First-principles data

triclinic C10H15Cl in P-1 was studied in r2SCAN with spin–orbit coupling, where its spin splitting of the valence band equals 0.00 meV, its spin-splitting parameter α of the valence band equals 0.00 eV Å, its CB spin splitting equals 0.00 meV and its k-linear conduction-band spin-splitting coefficient equals 0.00 eV Å.
Within r2SCAN+rVV10, monoclinic Cs2SnSe2S in C2/m is found to have a conduction-band effective mass at 11° from [10−1] of 0.40 mₑ, an electron mass parallel to the b-axis of 0.56 mₑ and a conduction-band effective mass at 11° from [101] of 0.67 mₑ.